First-principles data

According to PBEsol, the band of the rock of NH2 bonded to Al and Hf (one mode per cell) at the reacting site after the step N-H* + HfCl4 → N-HfCl3* + HCl on AlN(10-10), with one NH2 on each top Al and one H on each top N (0.9 nm² cell) (remark: not checked against measurements; the product may have lower forms; less sure, as it couples to atoms that were held; rough, from few k-points) has an IIR per cell (in-plane, x + y) of 270 km/mol.
According to transition-state theory with Eckart tunneling on ωB97M-V//ωB97X-D3(BJ), the gas-phase ligand exchange Ni(CH3)Cl + Al(CH3)3 → Ni(CH3)2 + Al(CH3)2Cl (remark: not checked against measurements; overstated, as the saddle lies below the reactants) has a log10 of the high-pressure-limit rate constant (cm³ molecule⁻¹ s⁻¹) at 100 °C of -10.5, a log10 of the high-pressure-limit rate constant (cm³ molecule⁻¹ s⁻¹) at 200 °C of -11.3, a log10 of the high-pressure-limit rate constant (cm³ molecule⁻¹ s⁻¹) at 300 °C of -11.8 and a log10 of the high-pressure-limit rate constant (cm³ molecule⁻¹ s⁻¹) at 400 °C of -12.1.
According to rev-vdW-DF2, gaseous YbC10H12N in the saturated vapor over solid Yb2(C5H5)4(NH2)2 (molecular crystal, space group I222) (remark: this method missed its lab check on differences between like compounds; melting and decomposition are ignored; this method overstates metal-organics' vapor pressures, on average over tenfold; this functional's sublimation energies depend on the pseudopotentials) has a molar fraction at a saturation vapour pressure of 1 Torr of 8.2e-06.
According to r2SCAN, an O atom (bonded to 3 Ga; 2.36 Å from the defect) at an O vacancy (charge +2; the missing O was bonded to 3 Ga; nearest metals Ga at 1.7 Å, Ga at 2.3 Å, Ga at 2.3 Å, Ga at 3.4 Å and Ga at 3.6 Å) in amorphous multicomponent oxide with In, Ga and Zn cations in a mole ratio of 1:4:1 (remark: not checked against measurements; a learned potential made the glass; without the cell's charged background, about 0.2 eV higher per unit of positive charge; with the core hole its sign may differ) has an initial-state O 1s core-level binding energy shift relative to the O average in the defect-free film of 0.77 eV and an initial-state O 1s core-level shift (CLS) from the same atom's binding energy in the pristine structure of 0.39 eV.
At the PBEsol ΔSCF on r²SCAN+rVV10 geometries level, a surface Cl atom (bonded to Al of the adsorbate; 0.9 Å above the adsorbate-free surface's top heavy atom) beside reacted Al(NMe2)3 (turned into C6H18AlClN3 (with Cl from the slab, on Si)) on Si(100)-(2×1) with two Cl atoms per dimer, one at each end (coverage = 0.85/nm2) (remark: its lab check passed, but had no case like this; other products may be lower) shows a binding energy Eb of the chlorine 2p3/2 level with respect to the vacuum level of the surface without adsorbates (calibrated to one measured line) of 203.61 eV.
According to LDA, HfO2 with the monoclinic P21/c structure and dual cation substitution by Y (3.12%) and V (3.12%) (0 GPa, Hf30YVO64 quasirandom supercell, single configuration) (remark: not checked against measurements) has an ε∞ (mean) of 5.16.
At the HSE06 on r²SCAN geometries level, an O atom (bonded to 1 In and 3 Zn; 2.81 Å from the defect) at an O vacancy holding two H (charge +2; as one H on metal and a hydroxyl; the missing O was bonded to 2 In and 1 Zn; nearest metals Zn at 1.9 Å, In at 2.0 Å, In at 2.0 Å, In at 3.2 Å and Zn at 3.9 Å) in amorphous indium zinc oxide with an atomic In:Zn ratio of 1:2 (remark: such values missed their lab check; a learned potential made the glass; the sign means little, as η is near 1) shows a C_Q (e²qQ/h) of ¹⁷O of -2.42 MHz.
According to r2SCAN, a Ga atom (bonded to 4 O; 2.71 Å from the defect) at interstitial H (charge +1; as a hydroxyl; nearest metals Zn at 2.4 Å, Zn at 2.4 Å, In at 2.6 Å, Ga at 2.7 Å and In at 2.9 Å) in amorphous multicomponent oxide with In, Ga and Zn cations in a mole ratio of 5:1:6 (remark: not checked against measurements; a learned potential made the glass; without the cell's charged background, about 0.2 eV higher per unit of positive charge; with the core hole its sign may differ) has an initial-state Ga 1s core-level binding energy shift relative to the Ga average in the defect-free film of 0.15 eV and an initial-state Ga 1s core-level shift (CLS) from the same atom's binding energy in the pristine structure of 0.18 eV.
At the harmonic transition-state theory on r²SCAN+rVV10//rev-vdW-DF2 level, the reaction RuF5* → RuF4* + F* on Al-terminated RuAl(100) precovered with 4.7 C2H5 per nm² (1.07 nm² cell) (remark: the same calculation in rev-vdW-DF2 missed its lab check on clean surfaces' barriers; the layer rearranges into a higher form than its reference, and a lower one may exist; it may split as it lands; may be too fast, as any rise to the separated fragments isn't counted) shows a log10 kf(200 °C) in s⁻¹ of 2.8, a log10 kf(300 °C) in s⁻¹ of 4.6 and a log10 kf(400 °C) in s⁻¹ of 6.0.
At the r2SCAN level, polar orthorhombic (Pca21) ZrO2 with Se on 3.12% of the anion sites (stress-free, Zr32O62Se2 cell) (remark: not checked against measurements) shows a Hill average of the bulk modulus, KH of 190 GPa and a shear modulus (Voigt–Reuss–Hill average) of 89 GPa.
According to rev-vdW-DF2, the band of the symmetric Rh-O stretch of O bonded to three Rh (2 modes per cell) at the reacting site after the step O2 → O* + O* (O2 dissociates at its O-O bond) on clean Rh(111) (A_cell = 1.0 nm²) (remark: such values missed their lab check in r2SCAN+rVV10; the product may have lower forms) has a mean harmonic wavenumber weighted by IR intensity of 527 cm⁻¹.
At the PBEsol ΔSCF on r²SCAN+rVV10 geometries level, a C atom (in a molecule with no bond to the surface; bonded to N and 3 C) of intact adsorbed Ta(NtBu)(NEt2)3 on (0001)-oriented β-Si3N4 with surface concentrations of 6.0 × 10¹⁴ NH2/cm² and 6.0 × 10¹⁴ NH/cm² (coverage = 0.67/nm2) (remark: not checked against measurements) shows a core-level C 1s binding-energy shift (relative to C bonded to N and 3 C in gaseous Ta(NtBu)(NEt2)3) of -0.77 eV.
According to r2SCAN, the F-O pair (F off-centre on a vacant Ir site and O off-centre on a vacant Ir site) in Ir (Fm-3m) (108-site supercell) (remark: this method missed its lab check on indium's pairs in Cu and Ag; may include binding to the vacancies beside the guests; the two sharing one site, which wasn't tried, may be lower; the interaction reaches far, so further shells and periodic images may matter) has a binding energy of the lowest-energy configuration found (positive = attractive) of 1.489 eV.
At the PBEsol level, Cl substituting for Cu at the (101)[010] symmetric tilt grain boundary in θ-CuAl2 (one solute atom per 0.92 nm²) (remark: not checked against measurements; a lower structure of the clean boundary exists; may depend strongly on the coverage; the solute relaxes over 1 Å off that site) shows a segregation energy from its most stable form, off the lattice sites beside an empty Cu site, in bulk CuAl2 (negative if bound) (most stable site) of -1.01 eV.
According to HSE06, an O atom (bonded to 2 Si at 1.66 to 1.67 Å and 1 La at 2.71 Å; 2.5 Å from the defect's centre; at the SiO2/HfO2 interface nearest the channel's upper face) at an O vacancy with added F (charge +1; at the SiO2/HfO2 interface nearest the channel's upper face) in a stack of La-doped HfO2/SiO2 on Si(001) (remark: one small model of the interface) has a ground-state intrinsic atomic orbital charge q_IAO of O of -0.88 e.
According to HSE06, a Cu dopant on a Ti site (Cu_Ti) in anatase O2Ti (spin magnetic moments of 4 and 3 μB in charge states +1 and 0, respectively) (remark: the same atoms are lower as another defect; the host also self-traps holes; from an extrapolated curve; such barriers missed their lab check, and real ones can be far lower) has a classical thermal barrier for hole capture from the 1D configuration-coordinate model, starting charge state 0 of 0.02 eV and a nonradiative hole capture barrier in the Marcus approximation, charge state 0 before capture of 0.02 eV.
At the RPBE on r²SCAN geometries level, V at an Pd site in a-Pd80Si20 (unweighted average over sites) (remark: the same calculation in r2SCAN missed its lab check; a learned potential made the glass; some hops differ from the host atom's; only 2 sites gave a value; sites were chosen for an easy hop of the host's atom) shows a vacancy-hop activation energy relative to Pd self-diffusion (migration barrier difference minus binding energy) of 0.03 eV.
At the r2SCAN level, an O–Na defect pair (O_F–Na_Ca) in fluorite CaF2 (charge +2, Cs symmetry, atom: the defect's Na, with 5 F and 1 O as neighbours) (remark: the structure may be metastable in r2SCAN; the structure changed as it relaxed) shows a single-atom spring constant k_max along the stiffest direction with all other atoms clamped of 7.80 eV/Å², an intermediate principal value of the onsite force-constant tensor Φii (all other atoms clamped) of 6.92 eV/Å² and an on-site force constant along the softest direction (all other atoms fixed) of 5.09 eV/Å².
According to BEEF-vdW on rev-vdW-DF2 geometries, an ordered monolayer of the aminosilane C12H29NSi (O-H* + R-SiMe2(NMe2) → O-SiMe2R* + HNMe2, R = octyl) on hydroxylated (001) surface of monoclinic HfO2, with 7.6 bridging OH per square nanometre (coverage 2.53 molecules nm⁻², 2 per surface cell) (remark: this kind of calculation missed its lab check; such changes were mostly too negative) has a surface-dipole contribution to the work function change on coating (vacuum-level step, no band bending) of -0.33 eV.
At the r2SCAN level, a Ge–Al defect pair (Ge_Si–Al_Si) in alpha-quartz O2Si (spin magnetic moments of 1 and 0 μB in charge states 0 and -1, respectively) (remark: this method missed its lab check) shows an acceptor ionization energy (0/-) of 0.83 eV and a transition level ε(0/-) measured down from the CBM of 5.78 eV.
At the rev-vdW-DF2 level, the reaction MoBr4(g) + 3 SiH3Cl(g) → MoSi2(s) + SiBr4(g) + 3 H2(g) + 3 HCl(g) (remark: this method missed its lab check, putting depositions too far uphill) shows a reaction energy from total electronic energies of -1.72 eV, a free energy change of the reaction at 200 °C, 1 bar of each gas of -3.07 eV, a free energy change of the reaction at 300 °C, 1 bar of each gas of -3.32 eV and a free energy change of the reaction at 400 °C, 1 bar of each gas of -3.58 eV.
At the ωB97M-V/SMD//B3LYP-D4 level, the aqueous cleavage of the Si-O bond of Si(SiH3)3-OH (a cluster model of silicon) by water (3 further explicit waters, in pure water, associative path) (remark: this method missed its lab check; the change with temperature is unreliable) shows a maximum Gibbs energy rise from the reactants or any minimum to a later transition state at 80 °C of 110.8 kJ/mol, a common logarithm of the transition-state theory (TST) rate per bond per second in pure water at 80 °C of -3.5, a maximum Gibbs energy rise from the reactants or any minimum to a later transition state at 160 °C of 125.4 kJ/mol and a common logarithm of the transition-state theory (TST) rate per bond per second in pure water at 160 °C of -2.2.
According to r²SCAN ΔSCF on r²SCAN+rVV10 geometries, a surface O atom (bonded to 3 Cu, and to Al of the adsorbate; 0.4 Å below the adsorbate-free surface's top heavy atom) beside reacted AlEt3 (split into C4H10Al (on Cu and O) and C2H5O (with O from the slab, with no bond to the surface)) on bare Cu2O(111) (coverage 0.81 per nm²) (remark: its lab check passed, but had no case like this; another termination may be more stable; the surface is metastable, as it has a lower form; other products may be lower) has a binding energy Eb of the oxygen 1s level with respect to the vacuum level of the surface without adsorbates (calibrated to one measured line) of 536.15 eV, an O 1s core-level shift with respect to the substrate line of 0.42 eV, an O 1s XPS shift due to initial-state effects, measured from the substrate's own peak of -0.01 eV and a final-state contribution to the O 1s core-level shift relative to the substrate peak of 0.43 eV.
According to r²SCAN on HSE06 geometries, S on Si's site in 4H-SiC (P63mc) (4H polytype, charge -1, spin 1/2, on the quasi-cubic site of Si, about Cs symmetry, nucleus: S with 3 C at 1.87 to 1.92 Å, part of the defect, 1.91 Å from the atom with the most spin) (remark: the isotropic part lacks core polarization) has an A_iso(³³S) of 682 MHz and a ³³S axial hyperfine coupling constant b (where A∥ = a + 2b) of 10.7 MHz.
According to optB88-vdW//rev-vdW-DF2, the reaction HCHO* → CH2* + O* on Ru(0001) precovered with 0.6 cymene per nm² (1.59 nm² cell, cymene: p-cymene) (remark: the same calculation in rev-vdW-DF2 missed its lab check on clean surfaces' barriers; any barrier to entering the layer is left out) has a transition-state energy relative to the gas-phase reactant of -0.52 eV.
At the HSE06 on r²SCAN geometries level, an O atom (bonded to 1 In and 2 Ga; 3.61 Å from the defect) at an O vacancy holding one H (charge +1; as H on metal; the missing O was bonded to 1 In and 2 Ga; nearest metals Ga at 1.9 Å, In at 2.2 Å, Ga at 2.4 Å, Ga at 2.9 Å and Ga at 3.5 Å) in amorphous indium gallium oxide with an atomic In:Ga ratio of 1:1 (remark: such values missed their lab check; a learned potential made the glass) shows a C_Q (e²qQ/h) of ¹⁷O of 5.25 MHz.
According to HSE06 on r²SCAN geometries, the metal with the most spin at an O vacancy holding one H (charge 0; with one electron trapped on metals) in amorphous In-Ga oxide (In:Ga = 1:2) (remark: not checked against measurements; a learned potential made the glass; this method's Ga and In couplings were 30 to 70% too small in two measured radicals; the isotropic part lacks core polarization; such forms are almost never the stable ones; some sites may ionize in a larger cell) has an isotropic ¹¹⁵In hyperfine coupling, mean over 8 sites where that is In of 5668 MHz, a ¹¹⁵In isotropic hyperfine constant A_iso (lowest of the 8 sites at which that atom is In) of 2667 MHz, a highest ¹¹⁵In Fermi contact hyperfine coupling over 8 sites where the metal in question is In of 9128 MHz and a 1σ of the ¹¹⁵In Fermi-contact hyperfine coupling across 8 sites where that is In of 2351 MHz.
According to PBEsol, anatase TiO2 co-doped with 2 Y and 1 W on Ti sites per 16 formula units (minimum-energy configuration among those examined, symmetry P1, at zero applied stress, ideal anatase axes ordered a ≤ b) (remark: not checked against measurements; includes local shifts around the defects) has an avg. Ti polar shift ∥ a of 0.022 angstrom, an average b-axis polar displacement of titanium atoms of 0.014 angstrom and an average Ti polar off-centering along c of 0.003 angstrom.
According to r²SCAN+rVV10, a single Ar atom on suspended graphene containing a double vacancy (remark: r2SCAN+rVV10 missed its lab check on the few such cases measured) has an adsorption energy E_ads in the physisorbed state (negative when bound) of -0.110 eV.
According to optB88-vdW//rev-vdW-DF2, the reaction SiHCl3* → SiHCl2* + Cl* on Si-terminated TaSi2(10-12) precovered with 7.9 Cl per nm² (1.53 nm² cell) (remark: the same calculation in rev-vdW-DF2 missed its lab check on clean surfaces' barriers; the layer has a lower arrangement that the search missed; the surface itself rearranges; counts from the reactant's rearranged layer; the top may be too high, as its layer is in a higher form than the reactant's; may include a further rebuilding of the surface; it binds differently on the clean surface) has a transition-state energy relative to that on the clean surface, both referenced to the gas phase of 1.40 eV.
According to r²SCAN+rVV10, the band of the bend of OH bonded to three Al (the higher in wavenumber of 2 such; one mode per cell) at the reacting site after the step O-SiMe3* + AlMe3 → O-AlMe2* + SiMe4 (earlier: SiMe3(NMe2) binds at O-H and loses NMe2 as HNMe2) on hydroxylated α-Al2O3(0001) surface with 15.3 bridging OH groups per nm² (A_cell = 1.4 nm²) (remark: such values missed their lab check in r2SCAN+rVV10; the product may have lower forms) has a harmonic wavenumber of 1260 cm⁻¹ and a harmonic wavenumber ν̃ of the deuterated analogue (D instead of H) of 925 cm⁻¹.
At the G0W0@ωB97X-D3(BJ)//ωB97X-D3(BJ) level, gaseous 4-ClC6H4NH2 (name: 4-chloroaniline) shows a binding energy of occupied level 7, counted from the highest, with levels of like energy grouped of 13.1 eV, a binding energy of occupied level 8, counted from the highest, with levels of like energy grouped of 13.6 eV, a binding energy of occupied level 9, counted from the highest, with levels of like energy grouped of 14.7 eV, a binding energy of occupied level 10, counted from the highest, with levels of like energy grouped of 15.0 eV, a binding energy of occupied level 11, counted from the highest, with levels of like energy grouped of 15.1 eV and a binding energy of occupied level 12, counted from the highest, with levels of like energy grouped of 16.1 eV.